Calculated properties

* PRh3Y (space group I4mm), neutral rhodium monovacancy (12-fold site), 25-atom cell, from the pure elements: DFT (r2SCAN) formation energy 1.8 eV